Computed values

Compound, Case, Theory, Remark, Result
amorphous Al2O3 with a surface F density of 7.2 nm⁻², "reaction Ru(PhEt)(Et-chd) → Ru(PhEt)* + Et-chd (Ru(PhEt)(Et-chd) = (1-ethyl-1,4-cyclohexadiene)(ethylbenzene)ruthenium), A = 1.11 nm² per cell", r2SCAN+rVV10, crowded by its periodic images; one patch of a glass that a learned potential made; the saddle may be that of another motion; the slab has a lower form, dTS(Ru–O) of the bond formed in the reaction 2.91 Å; Ru-C interatomic distance at the TS geometry (min. of 4 bonds broken in the reaction) 3.62 Å; longest ruthenium–carbon distance in the transition state among the 4 such bonds broken in the reaction 5.00 Å; TS imaginary frequency (lower bound) 64 1/cm; ZPE contribution to the energy of the transition state measured from the separated reactants 0.01 eV
OCH3-terminated α-cristobalite SiO2(101) (4.9 OCH3/nm²), "reaction OMe* + RuO4 → RuO4(OMe)* (bound by one of its O in the place of that OMe), A = 1.63 nm² per cell", r2SCAN+rVV10, -, dTS(Ru–O) of the bond formed in the reaction 2.01 Å; dTS(O–Si) of the bond formed in the reaction 1.70 Å; O–Si separation at the saddle point for the bond that breaks 2.08 Å; TS imaginary frequency (lower bound) 64 1/cm
bare Rh(111), "reaction RuO4 → RuO3* + O*, 0.99 nm² cell", r2SCAN+rVV10, r2SCAN+rVV10's magnetism here may be an artefact, Ru–O separation at the saddle point for the bond that breaks 2.41 Å; TS imaginary frequency (lower bound) 157 1/cm; ZPE contribution to the energy of the transition state measured from the separated reactants -0.04 eV
hydroxylated hexagonal La2O3(0001) (10.0 OH/nm²), "reaction Ru(dmbd)(CO)3 → Ru(dmbd)(CO)2* + CO (Ru(dmbd)(CO)3 = tricarbonyl(2,3-dimethylbutadiene)ruthenium), A = 1.20 nm² per cell", r2SCAN+rVV10, "the slab has a lower form; the surface has many forms, and lower ones may exist", dTS(Ru–O) of the bond formed in the reaction 2.81 Å; Ru–C separation at the saddle point for the bond that breaks 2.29 Å; TS imaginary frequency (lower bound) 158 1/cm